| compound | case | method | remark | result |
|---|---|---|---|---|
| V_As near the interface of coherently strained Al0.25Ga0.75As on GaAs(001) | 7.8 Å into the Al0.25Ga0.75As from interface 2, at a site bonded to 1 Al + 3 Ga | DFT-HSE06 | one site in one model; this method missed its lab check; includes rebonding | mass-weighted structural difference between the equilibrium geometries in charge states +1 and -1 15.8 amu^½ Å |
| gas-phase formation of IrH2F4 and HF from IrHF5 and H2 by protonolysis | - | transition-state theory with Eckart tunneling on CCSD(T)//ωB97X-D3(BJ) | the same calculation in ωB97M-V missed its lab check on rates; one step's saddle wasn't found in DFT; needs a change of spin, so may be far slower; a far lower saddle may exist; a path in another spin may be far faster; strong spin-orbit coupling is left out; its basis overbinds saddles with such heavy atoms, so the barrier is probably too low | log10 of the high-pressure-limit rate constant (cm³ molecule⁻¹ s⁻¹) at 100 °C for the doublet pathway -34.6; log10 of the high-pressure-limit rate constant (cm³ molecule⁻¹ s⁻¹) at 200 °C for the doublet pathway -30.0; log10 of the high-pressure-limit rate constant (cm³ molecule⁻¹ s⁻¹) at 300 °C for the doublet pathway -26.8; log10 of the high-pressure-limit rate constant (cm³ molecule⁻¹ s⁻¹) at 400 °C for the doublet pathway -24.4 |
| h-BN | N-O pair (N_B–O_N), at the measured lattice, charge 0, spin 1/2, about Cs symmetry, nucleus: N with 2 N at 1.39 Å, part of the defect and with the most spin | r2SCAN on HSE06 geometries | - | e²Qq/h (¹⁴N) 4.56 MHz; atomic spin population (Voronoi partitioning) 0.667 electrons |
| reaction Ti(C6H6)2(g) + SiH3N(CH3)2(g) → TiSi(s) + 2 C6H6(g) + CH3NCH2(g) + 2 H2(g) | - | ωB97M-V with measured sublimation enthalpies and rev-vdW-DF2's formation energy of the solid | this method missed its lab check | reaction enthalpy at 298 K -1.11 eV |